hybrid DFT (HSE06) run on B1 InP, substitutional Te impurity at the In site (Te(In)), 1 in 27 (remark: doubtful: it includes the strain energy of another functional's geometry) finished: substitution energy E_sub = 0.6 eV
DFT (LDA) run on InAl5Sb6 in Pm, neutral Sb-on-Al antisite (site 5 of 5), 24-atom cell, from the pure elements (remark: doubtful: it includes the strain energy of another functional's geometry) finished: formation energy = 1.5 eV
SOGGA run on Ti2W2C3 (titanium tungsten carbide) in C2/m, (001) facet, 5.1 Å film (remark: doubtful: it includes the strain energy of another functional's geometry) finished: specific surface energy = 3.1 J m-2
SevenNet-l3i5+D3(BJ) (machine-learned potential) run on ordered Ba0.25Sr0.75O2 in Immm finished: volume = 15 Å³ per atom